Calculated properties

* triclinic Cu4ZrO4 (P1): r²SCAN maximum local magnetic moment 0.60 μB, net magnetization 0.00 T, unsigned degree of spin polarisation at E_F 0.00 %, energy gain of the FM state over the most stable alternative spin configuration -43 meV per magnetic atom
* orthorhombic SmMnAlGe (Cmcm): r²SCAN (remark: 4f moments left out) maximum local magnetic moment 3.73 μB, net magnetization 0.00 T, unsigned degree of spin polarisation at E_F 0.00 %, energy gain of the FM state over the most stable alternative spin configuration -84 meV per magnetic atom
* RbTiTe2 (C2/c): r²SCAN (remark: the magnetic order is undecided) maximum local magnetic moment 0.90 μB, net magnetization 0.07 T, energy gain of the FM state over the most stable alternative spin configuration 0.0 meV per magnetic atom
* monoclinic Mn3Zn2Ge5 (P2_1/m): r²SCAN (remark: the magnetic order is undecided) maximum local magnetic moment 3.39 μB, net magnetization 0.67 T, unsigned degree of spin polarisation at E_F 12 %, energy gain of the FM state over the most stable alternative spin configuration 1 meV per magnetic atom
* tetragonal LiFe2AlSi2 (P4mm): r²SCAN maximum local magnetic moment 2.27 μB, net magnetization 0.60 T, unsigned degree of spin polarisation at E_F 29 %, energy gain of the FM state over the most stable alternative spin configuration 20 meV per magnetic atom
* monoclinic CuMn3O4 (C2/m): r2SCAN+U maximum local magnetic moment 4.08 μB, net magnetization 0.00 T, unsigned degree of spin polarisation at E_F 0.00 %, energy gain of the FM state over the most stable alternative spin configuration -21 meV per magnetic atom
* rhombohedral FePtInO5 (R3m): r2SCAN+U maximum local magnetic moment 3.72 μB, net magnetization 0.00 T, energy gain of the FM state over the most stable alternative spin configuration -187 meV per magnetic atom
* monoclinic AgCuRhTiO4 (Cm): r2SCAN+U maximum local magnetic moment 0.33 μB, net magnetization 0.01 T, unsigned degree of spin polarisation at E_F 2 %, energy gain of the FM state over the most stable alternative spin configuration 7 meV per magnetic atom
* orthorhombic VO2 (Pmma): HSE maximum local magnetic moment 0.82 μB, net magnetization 0.40 T, energy gain of the FM state over the most stable alternative spin configuration 3 meV per magnetic atom
* tetragonal Co9H5 (I4/mmm): r²SCAN maximum local magnetic moment 1.85 μB, net magnetization 1.54 T, unsigned degree of spin polarisation at E_F 73 %, energy gain of the FM state over the most stable alternative spin configuration 119 meV per magnetic atom
* monoclinic Cu2Ta2Se5 (P2): r2SCAN+rVV10 maximum local magnetic moment 0.20 μB, net magnetization 0.00 T, unsigned degree of spin polarisation at E_F 0.00 %, energy gain of the FM state over the most stable alternative spin configuration -5 meV per magnetic atom
* monoclinic FeRhO2(SO4) (P2_1/c): r2SCAN+U+rVV10 maximum local magnetic moment 3.78 μB, net magnetization 0.00 T, energy gain of the FM state over the most stable alternative spin configuration -92 meV per magnetic atom
* cubic Nb3Fe2CoB (Fd-3m): r²SCAN maximum local magnetic moment 2.87 μB, net magnetization 0.72 T, unsigned degree of spin polarisation at E_F 38 %, energy gain of the FM state over the most stable alternative spin configuration 152 meV per magnetic atom
* orthorhombic KSrRhNbO6 (Fddd): GGA-PBEsol maximum local magnetic moment 0.54 μB, net magnetization 0.11 T, unsigned degree of spin polarisation at E_F 75 %, energy gain of the FM state over the most stable alternative spin configuration 6 meV per magnetic atom
* monoclinic Ga2TaSe5 (Pc): r2SCAN+rVV10 maximum local magnetic moment 0.39 μB, net magnetization 0.00 T, energy gain of the FM state over the most stable alternative spin configuration -40 meV per magnetic atom
* MnNi2Al3 (P-3m1): r²SCAN maximum local magnetic moment 3.36 μB, net magnetization 0.00 T, unsigned degree of spin polarisation at E_F 0.00 %, energy gain of the FM state over the most stable alternative spin configuration -31 meV per magnetic atom
* tetragonal Al2RuO6 (P4_2/mnm): r²SCAN maximum local magnetic moment 1.14 μB, net magnetization 0.27 T, unsigned degree of spin polarisation at E_F 99 %, energy gain of the FM state over the most stable alternative spin configuration 23 meV per magnetic atom
* trigonal NaCa3Mn4Te8 (P-3m1): r²SCAN (remark: the magnetic order is undecided) maximum local magnetic moment 4.45 μB, net magnetization 0.00 T, unsigned degree of spin polarisation at E_F 0.00 %, energy gain of the FM state over the most stable alternative spin configuration -1.8 meV per magnetic atom
* rhombohedral Mg2ZrAu (R-3): r²SCAN maximum local magnetic moment 0.57 μB, net magnetization 0.13 T, unsigned degree of spin polarisation at E_F 27 %, energy gain of the FM state over the most stable alternative spin configuration 10 meV per magnetic atom
* ponomarevite (K4Cu4OCl10): r2SCAN+U maximum local magnetic moment 0.63 μB, net magnetization 0.00 T, energy gain of the FM state over the most stable alternative spin configuration -10 meV per magnetic atom
* tetragonal WTc2O7 (I-4m2): SCAN maximum local magnetic moment 0.81 μB, net magnetization 0.00 T, unsigned degree of spin polarisation at E_F 0.00 %, energy gain of the FM state over the most stable alternative spin configuration -80 meV per magnetic atom
* monoclinic Ir2VO7 (P2_1/c): r2SCAN+rVV10 (remark: the magnetic order is undecided) maximum local magnetic moment 0.12 μB, net magnetization 0.04 T, unsigned degree of spin polarisation at E_F 3 %, energy gain of the FM state over the most stable alternative spin configuration 2 meV per magnetic atom
* hexagonal Ti5Ga3O (P6_3/mcm): r²SCAN (remark: the magnetic order is undecided) maximum local magnetic moment 0.38 μB, net magnetization 0.00 T, unsigned degree of spin polarisation at E_F 0.00 %, energy gain of the FM state over the most stable alternative spin configuration -4 meV per magnetic atom
* tetragonal YV6W (P4/nmm): r²SCAN (remark: the magnetic order is undecided) maximum local magnetic moment 1.69 μB, net magnetization 0.03 T, unsigned degree of spin polarisation at E_F 0.00 %